WC run on TaVCSi (#164) finished: theoretical band gap E_g = 0.00 eV
HSE06 run on Ag2HgGeSSe3 (#8), -0.5% isotropic strain within the (001) plane finished: theoretical band gap E_g = 0.79 eV
LDA run on copper(I) dicyanamide (#63), +2% isotropic strain within the (001) plane finished: theoretical band gap E_g = 2.45 eV
PBEsol+DMFT run on Ni3InSn2 (#191), +1.5% isotropic strain within the (0001) plane finished: theoretical band gap E_g = 0.00 eV
PBEsol run on Li2Ta2SeS3 (#156) finished: theoretical band gap E_g = 0.65 eV
HSE06 run on MgScPtZn (#216) finished: theoretical band gap E_g = 0.00 eV
DD-PBE0 run on lithium aluminum disulfide (#122) finished: theoretical band gap E_g = 5.29 eV
BEEF-vdW run on Y3SbSe2 (#71) finished: theoretical band gap E_g = 0.00 eV
r2SCAN run on CsNaIn2Br4 (P2/m) finished: theoretical band gap E_g = 2.17 eV
HISS run on Pb2Ge3Si3 (#38) (remark: doubtful) finished: theoretical band gap E_g = 0.30 eV
TASK run on gadolinium(III) oxide (#167) finished: theoretical band gap E_g = 5.56 eV; vs lab value: Gd2O3 (bixbyite, Ia-3): band gap = 5.3 eV
HSE06 run on HfAuZn2 (#225) finished: theoretical band gap E_g = 0.00 eV
HSE06 run on silicon dioxide (#20), strained +2.4% in shear between [100] and [010] finished: theoretical band gap E_g = 7.51 eV; vs lab value: unstrained SiO2 (phase not stated): band gap = 9.0 eV (300 K)
HSE06 run on L12 Pt3In finished: theoretical band gap E_g = 0.00 eV; vs lab value: band gap = 0 eV (Cu3Au type, a metal, no gap)
HSE06 run on ScPt7 (#225) finished: theoretical band gap E_g = 0.00 eV
HSE12 run on YTaAs (I4/mmm) finished: theoretical band gap E_g = 0.00 eV
HSE06 run on InAlO3 (#160), P = 6 GPa finished: theoretical band gap E_g = 4.12 eV
PBEsol run on titania (#62) finished: theoretical band gap E_g = 2.50 eV; vs lab value: TiO2 (phase not stated): band gap = 3.05 eV (above 800 K)
r2SCAN+rVV10 run on magnesium carbodiimide (#166) finished: theoretical band gap E_g = 0.72 eV
r2SCAN run on CoCuAl2 (#123), cell parameters taken from TiCuAl2 finished: theoretical band gap E_g = 0.00 eV
HSE06 run on Ag2SrCdCl6 (#146) finished: theoretical band gap E_g = 3.76 eV
r2SCAN+D3(BJ)-ATM run on K2NiF4-type dibarium stannate finished: theoretical band gap E_g = 3.51 eV
HSE06 run on GaAl2SbAs2 (Imm2) finished: theoretical band gap E_g = 1.68 eV
PBEsol run on Au2SiS3 (#9), cell parameters taken from Au2GeS3 finished: theoretical band gap E_g = 0.79 eV
HSE06 run on Rb2PdF3Cl (Amm2), +6.75% shear strain between [001] and [010] finished: theoretical band gap E_g = 3.71 eV
PBEsol run on WC-type MoN (P-6m2), +1.5% shear strain between [1-100] and [11-20] finished: theoretical band gap E_g = 0.00 eV; vs lab value: unstrained MoN (hexagonal, ordered, P63mc): band gap = 0 eV (a metal, no gap)
HSE06 run on Rb2ZnH4 (#139) finished: theoretical band gap E_g = 2.54 eV
HSE06 run on La2SeO5 (#39) finished: theoretical band gap E_g = 4.93 eV
GW (G₀W₀@r2SCAN) run on InAl2N3 (#36) finished: theoretical band gap E_g = 3.72 eV
r2SCAN+SOC run on Ga2B2AsBi3 (#5) finished: theoretical band gap E_g = 0.00 eV
HSE06 run on La2AlGa (C2) finished: theoretical band gap E_g = 0.00 eV
evGW0@r2SCAN run on Ga2S2Te (I41md) finished: theoretical band gap E_g = 3.70 eV